Formula & Symmetry & Theory & Formation energy from the elements [eV/atom] \\
\hline
GeCl$_{2}$ & #62 & rev-vdW-DF2 & -0.95 \\
LiVPO$_{4}$ & #91 & r2SCAN+U & -2.50 \\
Tl$_{2}$(IO$_{3}$)I & #2 & r2SCAN+rVV10 & -0.61 \\
CuReO$_{4}$ & #152 & DFT-r2SCAN & -1.41 \\
Pr$_{2}$Ta$_{2}$O$_{7}$Cl$_{2}$ & #12 & DFT-r2SCAN & -3.27 \\
GaSbO$_{4}$ & #13 & DFT-HSE06 & -1.62 \\
ordered Fe$_{3}$Ge$_{0.5}$Si$_{0.5}$ & #187 & DFT-r2SCAN & -0.09 \\
GeWO$_{4}$ & #59 & r2SCAN+D4 & -1.89 \\